First-principles data

monoclinic GeSi<sub>5</sub> (P2), C<sub>Ge</sub> center, 1 out of 8 / r²SCAN+rVV10+SOC / calculated widest gap near the Fermi level 0.577 eV / calculated gap between filled and empty levels 0.577 eV
orthorhombic Sr<sub>2</sub>ZnO<sub>3</sub> (Immm), S<sub>O</sub> center (next to 1 Zn), 1 out of 15 / DD-PBE0 / calculated widest gap near the Fermi level 3.174 eV / calculated gap between filled and empty levels 3.174 eV
tetragonal Ba<sub>2</sub>CoSi<sub>2</sub>O<sub>7</sub> / DD-PBE0 / calculated widest gap near the Fermi level 5.682 eV / calculated gap between filled and empty levels 5.682 eV / largest spin moment on one atom 2.643 μB
trigonal BaRuSbO<sub>6</sub> (P312) / HSE06 hybrid DFT / calculated widest gap near the Fermi level 1.941 eV / calculated gap between filled and empty levels 1.941 eV / largest spin moment on one atom 2.143 μB
Cu2ZnSiS4 (Pmn21), I substituting for S (site 1 of 3), 3.12% I / r2SCAN meta-GGA / calculated widest gap near the Fermi level 1.081 eV / calculated gap between filled and empty levels 0.505 eV [experimental value: undoped Cu2ZnSiS4 (orthorhombic, wurtzite-derived, Pmn21): band gap 3.04 eV]
SrTa4O11 (P6322), Cu substituting for Ta (site 1 of 2), 1 in 8 / r²SCAN+rVV10 / calculated widest gap near the Fermi level 3.397 eV / calculated gap between filled and empty levels 0.427 eV
orthorhombic BaTeS<sub>3</sub> (Pnma) / AM05 / calculated widest gap near the Fermi level 1.846 eV / calculated gap between filled and empty levels 1.846 eV
rhombohedral Li<sub>4</sub>RuH<sub>6</sub> (R-3c), V<sub>Li</sub>[0] center (8-fold site), supercell of 44 atoms / DD-r²SCANH (remark: doubtful: the cell's symmetry or starting geometry may have kept it from a lower structure) / calculated widest gap near the Fermi level 2.252 eV / calculated gap between filled and empty levels 1.242 eV / largest spin moment on one atom 0.290 μB